* diamond cubic Si (Fd-3m), N on Si's site next to a vacancy of Si, charge +1, C3v symmetry: RPBE at r2SCAN's lattice average N–Si bond length (3 bonds of the defect N, 64-site supercell, single k-point) 1.848 angstrom